At the r2SCAN+rVV10, against HSE06's band edges level, a beryllium-for-aluminum substitution in AlSeI (Pnma, No. 62) shows an acceptor level above the VBM of 0.82 eV, an energy separation between the deepest defect level and the nearest band edge of 0.82 eV and a classical energy barrier to non-radiative capture at the defect of 0.96 eV.
At the r2SCAN, against HSE06's band edges level, a copper-for-zinc substitution in SrZnOTe (P6₃mc, No. 186) shows an acceptor level above the VBM of 1.00 eV and an energy separation between the deepest defect level and the nearest band edge of 1.00 eV.
According to r2SCAN, against HSE06's band edges, a gallium-for-germanium substitution in germanium(IV) sulfide (I4̄2d, No. 122) has an acceptor level above the VBM of 2.21 eV and an energy separation between the deepest defect level and the nearest band edge of 1.85 eV.
According to r2SCAN+rVV10, against HSE06's band edges, Ag vacancy in CsAgSiTe3 (C2/m) has an acceptor level above the VBM of 0.54 eV and an energy separation between the deepest defect level and the nearest band edge of 0.54 eV.